formula  symmetry  case  functional  remark  result
V13Cr3  Amm2  neutral hydrogen interstitial (H_i), 32-atom cell, Cr-rich growth conditions  LDA  doubtful: it includes the strain energy of another functional's geometry  defect formation energy -0.9 eV
TaGeTe4  -  ultrathin sheet  HISS  -  vacuum work function 4.6 eV
K2CdSiTe4  I-42m  -  LDA  doubtful: it includes the strain energy of another functional's geometry  heat of formation -0.6 eV atom⁻¹
NbAu4Ag  P4/mmm  -  PBEsol  -  lowest zone-center optical phonon frequency (negative if imaginary) 46.03 1/cm